We ran MACE-MPA-0 (machine-learned potential) on tetragonal FeMn2PtNi4 [P4mm] and found that its lowest optical phonon at the zone centre (negative if imaginary) is 103.5 cm⁻¹.
When HgIn [R-3m] is calculated with PET-OMAD-S (machine-learned potential), the lowest optical phonon at the zone centre (negative if imaginary) is 77.29 cm⁻¹.
We ran PET-MAD-S 1.6+D3(BJ) (machine-learned potential) on cubic ordered Ga0.75Al0.25N [P-43m] (+1.6% (001) biaxial strain, out-of-plane dimension fixed) and found that its lowest optical phonon at the zone centre (negative if imaginary) is 196.3 cm⁻¹.
When a freestanding sheet of TaS2 is calculated with LDA, the lowest optical phonon at the zone centre (negative if imaginary) is 230.4 cm⁻¹.
When cubic Cd3SnTe4 [Pm-3m] is calculated with PET-OMat-S (machine-learned potential), the lowest optical phonon at the zone centre (negative if imaginary) is 22.03 cm⁻¹.
We ran PBE+D3(BJ) on trigonal InGa3Se3S [P3m1] (+1.5% strain along [0001], no Poisson relaxation) and found that its lowest optical phonon at the zone centre (negative if imaginary) is 16.43 cm⁻¹.
When trigonal ordered Mg0.5Zn0.5O [P3m1] (+2.4% (0001) biaxial strain, out-of-plane dimension fixed) is calculated with rigid-ion Morse (force field), the lowest optical phonon at the zone centre (negative if imaginary) is 145.1 cm⁻¹.
We ran PET-OMAD-S (machine-learned potential) on orthorhombic Ta2WMoAl12 [Pmmm] and found that its lowest optical phonon at the zone centre (negative if imaginary) is -109.0 cm⁻¹.
When hexagonal ordered W0.5Mo0.5Te2 [P-6m2] is calculated with MACE-MPA-0+D3(BJ) (machine-learned potential), the lowest optical phonon at the zone centre (negative if imaginary) is 19.84 cm⁻¹.
We ran PET-OMat-S (machine-learned potential) on tetragonal Pb2FeBiO6 [P4/mmm] and found that its lowest optical phonon at the zone centre (negative if imaginary) is -115.3 cm⁻¹.
We ran LDA on orthorhombic Ge5Si [Imm2] (-2% uniaxial deformation along [100]) and found that its lowest optical phonon at the zone centre (negative if imaginary) is 81.15 cm⁻¹.
We ran PET-OMat-S (machine-learned potential) on rhombohedral CrSnO3 [R3] (remark: not the ground state) and found that its lowest optical phonon at the zone centre (negative if imaginary) is 97.77 cm⁻¹.